Computed values

- rhombohedral Cl6InTl [R-3]: r2SCAN (remark: doubtful) harmonic mean of the directional hole effective masses 1.315 m₀